DFT results

## AuP [I4/mmm]
DFT-r2SCAN results
calculated density: 7.29 g/cm3
energy relative to competing phases: 53 meV atom⁻¹
cohesive energy: 3.51 eV/atom

## KMgZr$_2$F$_{11}$ [P1, no. 1]
DFT-r2SCAN results
calculated density: 3.61 g/cm3
cohesive energy: 5.46 eV/atom

## YRh3B2 [P6/mmm]
DFT-r2SCAN results
calculated density: 8.87 g/cm3
cohesive energy: 6.24 eV/atom
N(E$_F$): 0.36 per eV per atom

## Cu$_7$O$_8$ [Immm, no. 71]
DFT-r2SCAN results
calculated density: 5.21 g/cm3
energy relative to competing phases: 54 meV atom⁻¹
cohesive energy: 3.99 eV/atom
N(E$_F$): 0.18 per eV per atom

## Li5EuGe2 [R-3m]
r²SCAN+rVV10 results
calculated density: 3.51 g/cm3
energy relative to competing phases: 43 meV atom⁻¹
cohesive energy: 2.73 eV/atom
N(E$_F$): 0.53 per eV per atom

## Fe3O3(OH)2 [P21/m]
r²SCAN+U results
calculated density: 4.32 g/cm3
energy relative to competing phases: 52 meV atom⁻¹

## MnNbS$_3$ [R32, no. 155]
r²SCAN+rVV10 results
calculated density: 4.32 g/cm3
energy relative to competing phases: 131 meV atom⁻¹
cohesive energy: 4.96 eV/atom

## Pb$_3$HgS$_4$ [Amm2, no. 38]
DFT-PBEsol results
calculated density: 7.69 g/cm3

## NiBe$_3$Al$_2$ [Cmcm, no. 63]
DFT-r2SCAN results
calculated density: 3.74 g/cm3
energy relative to competing phases: -2 meV atom⁻¹
cohesive energy: 4.17 eV/atom
N(E$_F$): 0.17 per eV per atom

## UOs$_2$Ga$_2$ [Fddd, no. 70]
DFT-PBE results
calculated density: 13.43 g/cm3
energy relative to competing phases: 343 meV atom⁻¹
cohesive energy: 5.55 eV/atom
N(E$_F$): 1.13 per eV per atom

## AlZr$_3$O$_3$N$_3$ [R$\bar{3}$, no. 148]
DFT-r2SCAN results
calculated density: 5.42 g/cm3
energy relative to competing phases: 88 meV atom⁻¹
cohesive energy: 6.92 eV/atom

## K$_3$FeO$_5$ [I4/mcm, no. 140]
DFT-r2SCAN results
calculated density: 2.81 g/cm3
cohesive energy: 3.78 eV/atom

## CsBiMn$_4$Cl$_6$ [F$\bar{4}$3m, no. 216]
r²SCAN+U+rVV10 results
calculated density: 2.76 g/cm3
energy relative to competing phases: 159 meV atom⁻¹

## NaTiVO$_4$ [P2$_1$/m, no. 11]
DFT-r2SCAN results
calculated density: 3.64 g/cm3
cohesive energy: 5.91 eV/atom

## Sc$_2$Rh$_3$Ir$_3$B [R3m, no. 160]
DFT-r2SCAN results
calculated density: 12.84 g/cm3
cohesive energy: 6.60 eV/atom
N(E$_F$): 0.46 per eV per atom

## VOF [P41212]
r²SCAN+rVV10 results
calculated density: 4.40 g/cm3
cohesive energy: 5.87 eV/atom
observed: VOF (rutile, P42/mnm): density = 4.46 g/cm³ (directly observed density)

## MnVO$_3$ [Cc, no. 9]
DFT-r2SCAN results
calculated density: 5.07 g/cm3
energy relative to competing phases: 43 meV atom⁻¹
cohesive energy: 5.64 eV/atom

## demicheleite-(I) (BiSI)
r²SCAN+D4 results
calculated density: 6.48 g/cm3
energy relative to competing phases: -15 meV atom⁻¹
observed: density = 6.6 g/cm³ (paraelectric phase I)

## Pb(OH)$_2$ [Fdd2, no. 43]
r²SCAN+rVV10 results
calculated density: 6.39 g/cm3
energy relative to competing phases: 37 meV atom⁻¹
cohesive energy: 3.81 eV/atom
observed: Pb(OH)2 (phase not stated): density = 5.69 g/cm³

## Na$_3$ScO$_3$ [C2/m, no. 12]
DFT-r2SCAN results
calculated density: 2.24 g/cm3
energy relative to competing phases: 194 meV atom⁻¹
cohesive energy: 4.42 eV/atom

## Rh3HgPbS2 [R-3m]
DFT-r2SCAN results
calculated density: 9.90 g/cm3
energy relative to competing phases: 23 meV atom⁻¹
cohesive energy: 4.03 eV/atom
N(E$_F$): 0.53 per eV per atom

## IrSeI [F$\bar{4}$3m, no. 216]
optB86b-vdW results
calculated density: 8.15 g/cm3

## Pd$_2$HgIn [Pm$\bar{3}$m, no. 221]
DFT-r2SCAN results
calculated density: 12.57 g/cm3
energy relative to competing phases: 35 meV atom⁻¹
cohesive energy: 3.17 eV/atom
N(E$_F$): 0.33 per eV per atom

## SrB$_2$C$_2$ [P4/mbm, no. 127]
DFT-r2SCAN results
calculated density: 3.72 g/cm3
energy relative to competing phases: 12 meV atom⁻¹
N(E$_F$): 0.076 per eV per atom

## vacancy-ordered double perovskite Cs$_2$ZrBr$_6$
rev-vdW-DF2 results
calculated density: 4.40 g/cm3
energy relative to competing phases: -92 meV atom⁻¹

## Ba$_2$MnRu$_3$As$_4$ [P4/nmm, no. 129]
DFT-r2SCAN results
calculated density: 7.05 g/cm3
energy relative to competing phases: 1 meV atom⁻¹
cohesive energy: 4.62 eV/atom
N(E$_F$): 0.27 per eV per atom

## IrTeI [Pmmn, no. 59]
r²SCAN+D4 results
calculated density: 8.55 g/cm3
energy relative to competing phases: 31 meV atom⁻¹
N(E$_F$): 0.13 per eV per atom

## Al$_2$CrO$_4$ [I4$_1$/amd, no. 141]
r²SCAN+U results
calculated density: 4.14 g/cm3
energy relative to competing phases: 155 meV atom⁻¹

## TaPb2 [I4/mmm]
DFT-r2SCAN results
calculated density: 12.03 g/cm3
cohesive energy: 3.73 eV/atom
N(E$_F$): 0.28 per eV per atom

## KCoO$_2$ [I$\bar{4}$2d, no. 122]
DFT-PBE results
calculated density: 3.57 g/cm3
energy relative to competing phases: 26 meV atom⁻¹
cohesive energy: 4.26 eV/atom
N(E$_F$): 0.42 per eV per atom
observed: KCoO2 (tetragonal, P4/nmm): density = 3.65 g/cm³ (powder, directly measured, not X-ray density)

## Li$_2$MgTiO$_4$ [Pmn2$_1$, no. 31]
DFT-r2SCAN results
calculated density: 2.82 g/cm3
energy relative to competing phases: 53 meV atom⁻¹
cohesive energy: 5.46 eV/atom

## La3Th4Sc4 [I4/mmm]
DFT-PBEsol results
calculated density: 8.00 g/cm3
N(E$_F$): 1.61 per eV per atom